First-principles data

| Formula | Space group | System | experiment | Method | Result |
|---|---|---|---|---|---|
| V2Pt3S4Se6 | P3m1 | -0.75% biaxial strain in the (0001) plane | - | r2SCAN+D3(BJ) | net magnetization 0.15 μ_B/atom |
| orthorhombic Bi2Ba2O5 | Ima2 | -4.5% biaxial strain parallel to (001) | - | DD-r2SCANH | theoretical smallest direct gap 2.724 eV |
| monoclinic Sn2CaO5 | C2/c | - | - | DD-PBE0 | theoretical smallest direct gap 3.997 eV |
| Sr2OSe | P4/nmm | - | - | GGA-PBEsol | cell volume per atom 24.2 Å³ per atom |
| rhombohedral Pb4GeTe5 | R-3m | - | - | GGA-PBEsol | cell volume per atom 31.8 Å³ per atom |
| orthorhombic InCuSbSe4 | Imma | at the lattice parameters of CuInSbS4 | - | LDA+U | electronic density of states near the Fermi level (within about 0.4 eV) 0.256 states/eV per atom |
| orthorhombic Mn6CrTi5 | Immm | - | - | MACE-MPA-0 (machine-learned potential) | Hill shear modulus 69.91 GPa; polycrystalline Young's modulus (Hill) 185.1 GPa; Poisson's ratio (Voigt–Reuss–Hill average) 0.324; aggregate compressional wave velocity VP 6.353 km s⁻¹; S-wave velocity of the polycrystalline material 3.243 km s⁻¹; Debye temperature ΘD from the average sound velocity 460.9 K |
| rhombohedral CuAg3Se2 | R32 | -1.5% biaxial strain parallel to (11-20) | unstrained Ag1.5Cu0.5Se (alloy, fcc, Fm-3m): density = 7.95 g/cm³ (523 K, X-ray diffraction) | r²SCAN | length of lattice vector c 8.218 Å; density 7.177 g/cm3; average nearest-neighbor distance ⟨dNN⟩ 2.506 Å; shortest Se–neighbor distance in the first coordination shell 2.286 Å; longest Se–X distance (X = first-shell neighbor) 2.286 Å; perpendicular strain ε⊥ along the (11-20) normal 2.104 % |
| hexagonal ZnCaGe | P6_3/mmc | - | - | HSE | electronic density of states near the Fermi level (within about 0.2 eV) 0.105 states/eV per atom |
| tetragonal Zn2WTi5 | I4/mmm | - | - | PET-OMAD-S (machine-learned potential) | softest optical mode frequency at q = 0 (negative if unstable) 88.66 cm⁻¹ |
| tetragonal ZrSeS | P-4m2 | -0.5% strain applied along the [100] axis | - | r²SCAN | length of lattice vector c 10.66 Å; density 4.445 g/cm3; average nearest-neighbor distance ⟨dNN⟩ 2.601 Å; shortest Zr–neighbor distance in the first coordination shell 2.549 Å; longest Zr–X distance (X = first-shell neighbor) 2.728 Å; mean lateral strain ε_lat 0.109 % |
| monoclinic PtTiZr2S8 | P2/m | +3.6% strain applied along the [010] axis | - | mBEEF | theoretical smallest direct gap 0.890 eV |
| rhombohedral CuCo3Nb2 | R-3m | - | - | HSE12 | electronic density of states near the Fermi level (within about 0.2 eV) 0.380 states/eV per atom; Hill shear modulus 117.5 GPa; polycrystalline Young's modulus (Hill) 298.1 GPa; elastic constant C11 365.2 GPa; elastic constant C12 110.6 GPa; elastic constant C13 140.7 GPa |
| tetragonal HgBaAsF | P4/nmm | at 1.5 GPa | - | HSE | cell volume per atom 22.8 Å³ per atom |
| Hf4ZrS8Te2 | C2/m | - | - | r2SCAN+D3(BJ) | shortest Te–neighbor distance in the first coordination shell 2.865 Å; longest Te–X distance (X = first-shell neighbor) 2.871 Å |
| tetragonal TiTa3O8 | I-42m | - | - | HSE | largest on-site spin moment 0.879 Bohr magnetons |